DFT results

r2SCAN + Landauer transport gives Mn substituting for Ni at the Σ3 (111)[1-10] symmetric tilt grain boundary in CsCl-type NiAl (7.04 solute atoms per nm²) (remark: this method missed its lab check on pure metals' clean boundaries; what a magnetic solute adds depends strongly on the functional; may not be converged) a specific resistance, ↑ spin channel only of 1.48 fΩ m² and a spin-down specific resistance of 6.41 fΩ m².

PBEsol + Landauer transport predicts that Co substituting for Si at the Σ3 (112)[1-10] symmetric tilt grain boundary in fluorite CoSi2 (2.89 solute atoms per nm²) (remark: the same calculation in r2SCAN missed its lab check on pure metals' clean boundaries; what a magnetic solute adds depends strongly on the functional; the functionals differ on the solute's moment; may not be converged; its magnetic state is unsure) has a specific resistance, ↑ spin channel only of 4.14 fΩ m² and a spin-down specific resistance of 4.14 fΩ m².

LDA + Landauer transport predicts that the symmetric tilt boundary on the (101̄4) plane of hcp titanium, rotation axis [12̄10] (remark: the same calculation in r2SCAN missed its lab check; its magnetic state is unsure) has a specific resistance, ↑ spin channel only of 4.49 fΩ m² and a spin-down specific resistance of 4.49 fΩ m².

r2SCAN + Landauer transport predicts that Mn substituting for Cu at the (112)[1-10] symmetric tilt grain boundary in θ-CuAl2 (1.21 solute atoms per nm²) (remark: this method missed its lab check on pure metals' clean boundaries; may include another fault beside the boundary; a lower structure may exist; the functionals differ widely on the added resistance; what a magnetic solute adds depends strongly on the functional; the functionals differ on the solute's moment; may not be converged) has a specific resistance, ↑ spin channel only of 1.28 fΩ m² and a spin-down specific resistance of 1.65 fΩ m².

PBEsol + Landauer transport gives Mn at the Σ5 (310)[001] symmetric tilt grain boundary in fcc Rh (substitutional (Rh replaced), solute loading 4.38 atoms per nm²) (remark: the same calculation in r2SCAN missed its lab check on pure metals' clean boundaries; the solute changed the boundary's structure; what a magnetic solute adds depends strongly on the functional; may not be converged) a specific resistance, ↑ spin channel only of 1.23 fΩ m² and a spin-down specific resistance of 1.04 fΩ m².

PBEsol + Landauer transport predicts that Mo at the Σ11 (113)[11̄0] STGB in fcc Cu (substitutional (Cu replaced), solute loading 3.14 atoms per nm²) (remark: the same calculation in r2SCAN missed its lab check on pure metals' clean boundaries; what a magnetic solute adds depends strongly on the functional; the functionals differ on the solute's moment; may not be converged; its magnetic state is unsure) has a specific resistance, ↑ spin channel only of 1.92 fΩ m² and a spin-down specific resistance of 1.92 fΩ m².

PBEsol + Landauer transport gives Co at the (10-11)[1-210] symmetric tilt grain boundary in hcp Ru (substituting for Ru, 1.52 solute atoms per nm²) (remark: the same calculation in r2SCAN missed its lab check on pure metals' clean boundaries; the functionals differ widely on the added resistance; what a magnetic solute adds depends strongly on the functional; the functionals differ on the solute's moment; may not be converged; its magnetic state is unsure) a specific resistance, ↑ spin channel only of 0.607 fΩ m² and a spin-down specific resistance of 0.607 fΩ m².

PBEsol + Landauer transport gives the Σ9 (114)[1-10] symmetric tilt grain boundary in rock-salt HfN (remark: the same calculation in r2SCAN missed its lab check on pure metals' clean boundaries; its magnetic state is unsure) a specific resistance, ↑ spin channel only of 4.44 fΩ m² and a spin-down specific resistance of 4.43 fΩ m².

PBEsol + Landauer transport predicts that the MnP-type NiSi(010) / 4 atomic planes of hcp Ti(0001) / MnP-type NiSi(010) junction (listed from the bottom up, matched at 1:4:1 surface cells, strained by up to 3.4%, each crystal's close-packed rows turned from the last one's by 13° then 13°) (remark: the same calculation in r2SCAN missed its lab check on sharp joins of pure metals; an idealized interface; a layer is distorted or partly rebuilt; its magnetic state is unsure) has a specific resistance, ↑ spin channel only of 6.62 fΩ m² and a spin-down specific resistance of 6.62 fΩ m².

r2SCAN + Landauer transport gives Σ3 (112)[11̄0] symmetric tilt grain boundary of CsCl-structured RuAl with substitutional Co on Ru sites (with 1.15 solute atoms per square nanometre) (remark: this method missed its lab check on pure metals' clean boundaries; the functionals differ widely on the added resistance; what a magnetic solute adds depends strongly on the functional; the functionals differ on the solute's moment; may not be converged) a specific resistance, ↑ spin channel only of 1.59 fΩ m² and a spin-down specific resistance of 1.64 fΩ m².

LDA + Landauer transport predicts that the hcp Ru(0001) / 12 atomic planes of O-terminated rutile RuO2(100) / hcp Ru(0001) junction (listed from the bottom up, matched at 12:5:12 surface cells, strained by up to 3%, close-packed rows parallel) (remark: the same calculation in r2SCAN missed its lab check on sharp joins of pure metals; an idealized interface; a layer is distorted or partly rebuilt; its magnetic state is unsure; a lower structure may exist) has a specific resistance, ↑ spin channel only of 5.39 fΩ m² and a spin-down specific resistance of 5.39 fΩ m².

r2SCAN + Landauer transport gives the C40 VSi2(0001) / 7 Cl atoms per nm² / C40 VSi2(0001) junction (listed from the bottom up, close-packed rows parallel) (remark: this method missed its lab check on sharp joins of pure metals; an idealized interface; its magnetic state is unsure) a specific resistance, ↑ spin channel only of 143 fΩ m² and a spin-down specific resistance of 71.1 fΩ m².